formula  space group  theory  result
Ge₂Se₃  P-31m  vdW-DF-cx  atomic volume 27.0 Å³/atom
Ca2NdTaO6  Pc  r2SCAN  BTE-calculated LTC along the a axis at 300 K using r2SCAN 1.81 W/mK; lattice thermal cond. κ_latt ∥ b (T = 300 K, r2SCAN, Boltzmann eq.) 1.71 W/mK; phonon thermal conductivity along the c axis at 300 K from r2SCAN Boltzmann transport calculations 1.80 W/mK; κ-weighted median phonon MFP (r2SCAN, BTE, 300 K) 20.2 nm; isotopically pure average lattice thermal conductivity at 300 K (r2SCAN, BTE) 1.79 W/mK; relative weight of four-phonon processes in the scattering of heat-conducting phonons at 300 K (r2SCAN Boltzmann transport) 23.3 %
Zn2Ge2SbAs3  C2  strained cells' levels (r2SCAN, without spin-orbit coupling)  deformation potential constant E_1 for electrons 6.9 eV
Pd8Te  I4/mmm  r2SCAN+rVV10  ρ 11.77 g/cm3; formation energy ΔE_cp relative to the most competing phases 8 meV/atom; atomization energy per atom 4.37 eV atom⁻¹; density of states at the Fermi level 0.99 per eV per atom
cesium erbium oxide CsErO₂  P6₃/mmc  a model fitted to full electron-phonon transport (PBEsol, on bands fitted to HSE06's)  highest direction-averaged electron power factor (PF), modelled by a fit to full matrix elements 6.2 μW/(cm K²)
Mg₂GeSiN₄  Pmn2₁  r2SCAN  maximum directional lattice thermal conductivity at 300 K from the Boltzmann transport equation with r2SCAN 74.98 W/mK; lattice thermal conductivity enhancement on isotopic purification at 300 K (r2SCAN) 8.4 %
Fe₆Ge₂B  P-62m  r2SCAN  E_form -0.11 eV atom⁻¹
strontium digermanide (SrGe₂)  Pnma  r2SCAN  ρ 4.76 g/cm3; formation energy ΔE_cp relative to the most competing phases 16 meV/atom; atomization energy per atom 3.74 eV atom⁻¹